We ran DD-PBE0 on HSE06 geometries on substitutional Cu (Cu_Si) in diamond cubic Si (charge 0, spin 1/2, about Cs symmetry, nucleus: Cu with 4 Si at 2.28 to 2.37 Å, part of the defect, 2.37 Å from the atom with the most spin) (remark: not checked against measurements; not the lowest state that a search found; not HSE06's ground state; may be spin-contaminated; sensitive to the k-mesh; rough, as it's sensitive to the k-mesh) and found that its quadrupole coupling eQVzz/h of ⁶³Cu is 45.4 MHz.
We ran r²SCAN on HSE06 geometries on a Cu dopant on a Zn site (Cu_Zn) in wurtzite ZnO (charge +1, spin 1, about C1 symmetry, nucleus: Cu with 4 O at 1.88 to 1.91 Å, part of the defect and with the most spin) (remark: not checked against measurements; the sign means little, as η is near 1) and found that its quadrupole coupling eQVzz/h of ⁶³Cu is -49.0 MHz.
When a Cu dopant on a Hf site (Cu_Hf) in monoclinic HfO2 (charge +1, spin 1, about C1 symmetry, nucleus: Cu with 4 O at 1.80 to 1.84 Å, part of the defect, 1.84 Å from the atom with the most spin) is calculated with DD-PBE0 on HSE06 geometries (remark: not checked against measurements; a lower, rearranged state exists; the ground state is unsure), the quadrupole coupling eQVzz/h of ⁶³Cu is 95.8 MHz.
When Cu on Hf's site in HfZrO4 (space group Pc) (polar orthorhombic phase, Hf and Zr in alternate (001) planes, charge +2, spin 3/2, about C1 symmetry, nucleus: Cu with 4 O at 1.80 to 1.87 Å, part of the defect, 2.78 Å from the atom with the most spin) is calculated with r²SCAN on HSE06 geometries (remark: not checked against measurements; a lower, rearranged state exists), the quadrupole coupling eQVzz/h of ⁶³Cu is 77.8 MHz.